compound & symmetry & method & result \\
\hline
NiAu4Zn5 & P4/mmm & r²SCAN & plasma frequency 7.92 eV; square root of the mean-square Fermi velocity 11.2 ×10⁵ m/s; product of resistivity and mean free path 8.98 ×10⁻¹⁶ Ω m²; lowest plasma frequency ωp 7.16 eV; maximum plasma energy ħω_p 8.27 eV; resistivity–mean free path product along the best axis 8.24 ×10⁻¹⁶ Ω m² \\
cubic MgRhCuAu & F-43m & r²SCAN & plasma frequency 5.18 eV; square root of the mean-square Fermi velocity 8.21 ×10⁵ m/s; product of resistivity and mean free path 15.1 ×10⁻¹⁶ Ω m² \\
Ba4Sr3Ca2 & C2/m & r²SCAN & plasma frequency 1.39 eV; square root of the mean-square Fermi velocity 2.47 ×10⁵ m/s; product of resistivity and mean free path 68.4 ×10⁻¹⁶ Ω m²; lowest plasma frequency ωp 1.26 eV; maximum plasma energy ħω_p 1.56 eV; resistivity–mean free path product along the best axis 55.2 ×10⁻¹⁶ Ω m² \\
trigonal BaCaAg2In2 & P-3m1 & r²SCAN & plasma frequency 3.50 eV; square root of the mean-square Fermi velocity 3.92 ×10⁵ m/s; product of resistivity and mean free path 18.1 ×10⁻¹⁶ Ω m²; lowest plasma frequency ωp 1.91 eV; maximum plasma energy ħω_p 4.07 eV; resistivity–mean free path product along the best axis 14.2 ×10⁻¹⁶ Ω m² \\